Computed values

1. Ag2TaNbO6 (C2/c): PW91 (remark: doubtful) direction-averaged hole mass m_h (harmonic mean) 2.112 mₑ